Calculated properties

Within r²SCAN+D4, Pt2Te3 (R-3m) is found to have a magnetic moment of 0.00 μ_B/atom. Mg9Zn2O10(OH)F (P2_1/m) was studied in r²SCAN+rVV10, where its magnetic moment equals 0.00 μ_B/atom. Ca3Al2Ge3O12 garnet was studied in HSE06, where its magnetic moment equals 0.00 μ_B/atom. Within r2SCAN, Ba24LaO25 (C2) (remark: the magnetic order is undecided) is found to have a magnetic moment of 0.02 μ_B/atom. Within r²SCAN+rVV10, K2Ca3Rh9P7 (P-6) is found to have a magnetic moment of 0.00 μ_B/atom. Within HSE06+D3, KW2O4F5 (I-42m) is found to have a magnetic moment of 0.00 μ_B/atom. Within r2SCAN, CaTi36Si17N18 (P-6m2) is found to have a magnetic moment of 0.00 μ_B/atom. Within r2SCAN, LiCaPtIn (F-43m) is found to have a magnetic moment of 0.00 μ_B/atom. Ag2HgSnTeS3 (Cm) was studied in r²SCAN+rVV10, where its magnetic moment equals 0.00 μ_B/atom. alpha-NiS (P63/mmc) was studied in r2SCAN, where its magnetic moment equals 0.00 μ_B/atom. Within r2SCAN, Re4IrN (P-6m2) is found to have a magnetic moment of 0.00 μ_B/atom. lithium monoboride (LiB) (R-3m) was studied in r²SCAN+D4, where its magnetic moment equals 0.00 μ_B/atom. Hf8Hg3B4Bi5 (P-6m2) was studied in r²SCAN+rVV10, where its magnetic moment equals 0.00 μ_B/atom. Within r²SCAN+rVV10, PbLu4Se3 (Pm-3m) is found to have a magnetic moment of 0.00 μ_B/atom. Tl2CaCdF6 (Pmma) was studied in r²SCAN+rVV10, where its magnetic moment equals 0.00 μ_B/atom. BiRh2Te3 (Pc) was studied in PBEsol, where its magnetic moment equals 0.00 μ_B/atom. Co4NiPt (C2) was studied in r2SCAN, where its magnetic moment equals 1.40 μ_B/atom. Within r²SCAN+rVV10, RuGa2Sb6 (P-1) is found to have a magnetic moment of 0.00 μ_B/atom. LaTiNbO6 (P212121) was studied in r2SCAN, where its magnetic moment equals 0.00 μ_B/atom. Be4BPS4 (Pmn2_1) was studied in r2SCAN, where its magnetic moment equals 0.00 μ_B/atom. Within r²SCAN+rVV10, B4ON3F (Pnma) is found to have a magnetic moment of 0.00 μ_B/atom. KNaCaSnO4 (I-4) was studied in HSE06, where its magnetic moment equals 0.00 μ_B/atom. Within r²SCAN+rVV10, Ti9Cd2Tl2Al2C5 (P3m1) is found to have a magnetic moment of 0.00 μ_B/atom. YPtAl2 (Cmcm) was studied in r2SCAN, where its magnetic moment equals 0.00 μ_B/atom.